Calculated properties

Task: estimate the r²SCAN on HSE06 geometries result for B on N's site next to Be on B's site in h-BN [P63/mmc] (at the measured lattice, charge 0, spin 1/2, about Cs symmetry, nucleus: B with 2 N at 1.41 to 1.47 Å and 1 B at 1.59 Å, 1.59 Å from the atom with the most spin, mean of 2 alike).
Answer: ¹¹B quadrupolar coupling constant CQ 4.11 MHz and N↑ − N↓ in the atom's Voronoi cell 0.051 electrons